First-principles data

At the HISS level, an As DB (AsGaIn back-bonded) near Al₂O₃/In₀.₅Ga₀.₅As(001) with As termination (1.4 Å into the In0.5Ga0.5As from interface 2, the lower As-terminated (001) face of In0.5Ga0.5As against Al2O3, total charge 0, reaction: among the atoms of As• + H2S, a step that forms As-S) (remark: one path at one site in one model; the start was held apart, and is no minimum; not checked against measurements) shows a relative energy of the initial state (zero: separated neutral dangling bond and H₂S gas molecule) of -0.06 eV.
At the r²SCAN level, a silicon dangling bond with three oxygen back bonds near the interface between SiO₂ and the polar surfaces of 4H-SiC (4.6 Å into the amorphous SiO2 from interface 1, the Si face, (0001), of 4H-SiC against SiO2, total charge 0, reaction: Si• + H2S → Si-SH + H) (remark: one path at one site in one model; not checked against measurements) shows a relative energy of the initial state (zero: separated neutral dangling bond and H₂S gas molecule) of 0.06 eV, an E_TS − E(DB⁰) − E(H₂S, gas) of 0.35 eV and an energy of the reaction-path end point relative to the neutral dangling bond and H₂S at infinite separation of 0.30 eV.